{"compound": "Al2GaAs3", "space_group": "Imm2", "method": "DFT (PBEsol)", "hole mass (harmonic mean over directions) [m_e]": 0.182}
{"compound": "Co5Ru", "space_group": "C2/m", "method": "DFT (PBEsol)", "density of states within about 0.2 eV of the Fermi level [states/eV per atom]": 1.508, "spin polarisation near the Fermi level [%]": -27.13, "largest spin moment on one atom [μB]": 1.635}
{"compound": "Ge3Si", "space_group": "P3m1", "system": "-1.5% biaxial strain in the (0001) plane", "method": "GFN1-xTB (tight binding)", "volume [Å³/atom]": 23.2}
{"compound": "CaTaFe4", "space_group": "F-43m", "system": "+2% biaxial strain in the (001) plane", "method": "DFT (PBEsol)", "volume [Å³/atom]": 13.8}
{"compound": "K2TiTeO6", "space_group": "Amm2", "method": "SevenNet-0 (machine-learned potential)", "bulk modulus [GPa]": 113}
{"compound": "Cd8SSe4Te3", "space_group": "P3m1", "system": "+0.5% (0001) biaxial strain", "method": "DFT (PBE)", "energy relative to the unstrained cell [meV/atom]": 0.200, "mean in-plane stress, positive in tension [GPa]": 0.349}
{"compound": "PdCo3Fe4", "space_group": "Im-3m", "system": "sheared by +2.4% between the [001] and [110] axes", "method": "DFT-LDA", "mean distance to the nearest neighbour [Å]": 2.418, "shortest distance from Pd to its first shell of neighbours [Å]": 2.418, "longest distance from Pd to its first shell of neighbours [Å]": 2.473}
{"compound": "TiTaSiGe", "space_group": "Pm", "method": "SevenNet-0 (machine-learned potential)", "shear modulus (Hill average) [GPa]": 46.35, "Young's modulus (Hill average) [GPa]": 125.8}
{"compound": "LuYSi2O7", "space_group": "C2/m", "system": "under biaxial strain of -1.5% in the (100) plane, other dimensions fixed", "method": "DFT (PBEsol)", "mean electron effective mass [m_e]": 0.49}
{"compound": "ordered Sn0.5Si0.5O2", "space_group": "P-421m", "system": "lattice fixed to that of SnGeO4", "method": "PBE0@PBE", "theoretical smallest direct gap [eV]": 3.757}
{"compound": "Sc6TeSe5", "space_group": "P3m1", "method": "optB88-vdW", "volume [Å³/atom]": 23.6}
{"compound": "Ni", "space_group": "Fm-3m", "method": "DFT (PBEsol)", "bulk modulus [GPa]": 231, "experimental value": "bulk modulus 186 GPa (isothermal)"}
{"compound": "ordered MoS1.5Se0.5", "system": "2D sheet, in-plane strain: +1.2%, biaxial", "method": "r2SCAN meta-GGA", "energy relative to the unstrained cell [meV/atom]": 4.101, "mean in-plane stress, positive in tension [N/m]": 1.931}
{"compound": "In4NAs3", "space_group": "Pmm2", "system": "under biaxial strain of +2% in the (010) plane, other dimensions fixed", "method": "DFT-LDA", "remark": "doubtful: the average over energy may be far from the value at the Fermi level itself, and can even change the other way", "density of states within about 0.2 eV of the Fermi level [states/eV per atom]": 0.054}
{"compound": "SiGe2N4", "space_group": "P21/m", "system": "+1% (010) biaxial strain", "method": "DFT (PBEsol)", "mean electron effective mass [m_e]": 0.33}
{"compound": "ReVS4", "space_group": "P-6m2", "system": "under biaxial strain of +3% in the (0001) plane, other dimensions fixed", "method": "DFT (PBE)", "density of states within about 0.2 eV of the Fermi level [states/eV per atom]": 0.910}